tetragonal V2CoIr9 (No. 123); r²SCAN; resistivity–mean free path product along the worst axis 24.4 ×10⁻¹⁶ Ω m²
Ca2Pt4InAl3 (P-4m2); r²SCAN; resistivity–mean free path product along the worst axis 27.9 ×10⁻¹⁶ Ω m²
monoclinic Zr3NiPd3As4 (No. 6); r²SCAN; resistivity–mean free path product along the worst axis 205 ×10⁻¹⁶ Ω m²
monoclinic VCrGa (No. 12); r²SCAN; resistivity–mean free path product along the worst axis 27.1 ×10⁻¹⁶ Ω m²
tetragonal Sr2Au3In4Ga (No. 115); r²SCAN; resistivity–mean free path product along the worst axis 28.7 ×10⁻¹⁶ Ω m²
CaRh4As3 (P4/mmm); r²SCAN; resistivity–mean free path product along the worst axis 28.4 ×10⁻¹⁶ Ω m²
tetragonal Pu2Rh2In (No. 127); r²SCAN; resistivity–mean free path product along the worst axis 22.8 ×10⁻¹⁶ Ω m²; transport spin polarization -41 %
monoclinic Ba2LaAl2Sb4 (No. 12); r2SCAN+rVV10; resistivity–mean free path product along the worst axis 85.4 ×10⁻¹⁶ Ω m²
orthorhombic Ca8InGa2 (No. 71); r²SCAN; resistivity–mean free path product along the worst axis 85.5 ×10⁻¹⁶ Ω m²; transport spin polarization 15 %
Au8Zn2Al (C2/m); r²SCAN; resistivity–mean free path product along the worst axis 14.3 ×10⁻¹⁶ Ω m²
hexagonal La2Ru12P7 (No. 174); r²SCAN; resistivity–mean free path product along the worst axis 61.2 ×10⁻¹⁶ Ω m²
NiPt4Au (P4/mmm); r²SCAN; resistivity–mean free path product along the worst axis 10.5 ×10⁻¹⁶ Ω m²; transport spin polarization 14 %